Q: What does HSE06 hybrid DFT give for HfZrTi2Ni4Ge4 (Pm, no. 6) (+2.25% shear strain between [010] and [001]) (remark: without LO-TO splitting)?
A: The highest phonon wavenumber at q = 0 (without LO–TO splitting) is 298 cm^-1.